Simulation summary

Within r²SCAN, the Pd$_{5}$Se (010) surface [C2/m, #12] (d$_{slab}$ = 10.8 Å) is found to have a γ$_{surf}$ of 1.10 J m-2.
Within LDA, the Ca$_{2}$MgS$_{3}$ (010) surface [Immm, #71] (d$_{slab}$ = 13.8 Å) (remark: doubtful: it includes the strain energy of another functional's geometry) is found to have a γ$_{surf}$ of 0.55 J m-2.